Computed values

Task: estimate the r2SCAN result for CrRh4Ge2 (space group R-3m).
Answer: mean Bader charge (Cr) 1.01 e, mean Bader charge (Rh) -0.46 e and mean Bader charge (Ge) 0.41 e

Task: estimate the r2SCAN+rVV10 result for La4Sb3Te (space group I4/mmm, #139).
Answer: plasma frequency 3.05 eV, rms Fermi velocity 6.61 ×10⁵ m/s, resistivity times mean free path 35.1 ×10⁻¹⁶ Ω m², lowest plasma frequency 2.89 eV, highest plasma frequency 3.12 eV and resistivity times mean free path along best axis 33.5 ×10⁻¹⁶ Ω m²

Task: estimate the r2SCAN result for intermetallic V2PdPt (space group Cmmm, #65).
Answer: sizes of spin moments (with spin-orbit coupling, V) 1.20 μB

Q: What does r2SCAN give for intermetallic Zn6InGa2 (space group P4/mmm, #123)?
A: The wavelength (dip in reflectance) is 520 nm and the reflectance (dip in reflectance) is 80 %.

Task: estimate the r2SCAN+rVV10 result for K2YNpSe4 (potassium yttrium neptunium selenide) (space group P2/m, #10).
Answer: effective density of valence states at 300 K 5.8e+19 per cm³, distance to the next valence band of its spin 0.16 eV and distance to the valence top of the other spin 1.65 eV

Q: What does r2SCAN+rVV10 give for Sb2SeS2 (space group C2/m, #12)?
A: The electron density of states mass is 0.77 m_e, the effective density of conduction states at 300 K is 1.7e+19 per cm³, the distance to the next conduction band is 0.12 eV, the hole mass is 0.65 m_e, the hole density of states mass is 1.2 m_e and the effective density of valence states at 300 K is 3.3e+19 per cm³.

Task: estimate the HSE06 result for BaCu2HfS4 (barium copper hafnium sulfide) (space group I222, #23).
Answer: calculated least direct gap 2.53 eV, calculated band gap with spin-orbit coupling 2.32 eV and calculated least direct gap with spin-orbit coupling 2.49 eV

Task: estimate the r2SCAN result for Y2In3Si (yttrium indium silicide) (space group Pmm2, #25).
Answer: calculated band gap 0.00 eV

Q: What does r2SCAN+rVV10 shifted to the HSE06 gap give for C12H15ClN4O3 (space group P-1)?
A: The calculated onset above band gap is 0.00 eV, the onset of direct absorption at 10 per μm is 2.66 eV, the direct absorption at 589 nm is 0.00 per μm and the efficiency of an ideal solar cell 0.5 μm thick by direct absorption is 8.6 %.

Q: What does HSE06 give for RbSiAsS4 (space group P2_1/m, #11)?
A: The calculated band gap is 2.92 eV.

Task: estimate the r2SCAN result for EuCu2SiS4 (space group I-42m).
Answer: mean Bader basin volume (Eu) 20.0 Å³, mean Bader basin volume (Cu) 14.6 Å³, mean Bader basin volume (Si) 5.5 Å³ and mean Bader basin volume (S) 25.0 Å³

Q: What does r2SCAN shifted to the HSE06 gap give for CaSn2S3 (calcium tin sulfide) (space group P-3m1, #164)?
A: The refractive index at 589 nm (across c) is 4.20 and the refractive index at 589 nm (along c) is 3.85.